First-principles data

Au2InSn3 [P-4m2] by GGA-PBEsol → average volume per atom 24.4 Å³/atom
Ba2SrNSb [P4/mmm], at the lattice parameters of Ba2SrNBi by GGA-PBEsol → calculated E_gap 0.00 eV
YAlO2S [P4mm] by HSE → ΔHf -2.95 eV per atom
CaNi2Si [R-3m] by HSE → average DOS within approximately ±0.2 eV of the Fermi level 0.399 states/eV per atom, average Fermi velocity 7.084 10⁵ m/s